DFT results

K3Cl2I (P-6m2) (external pressure of 2 GPa) was studied in DFT-LDA, where its a-axis lattice constant equals 4.187 Å, its cell parameter along the c axis equals 11.60 Å, its calculated density equals 2.970 g/cm^3, its mean NN distance equals 3.048 Å, its shortest I–neighbor distance in the first coordination shell equals 3.273 Å and its distance from iodine to the furthest atom in its first coordination sphere equals 3.273 Å.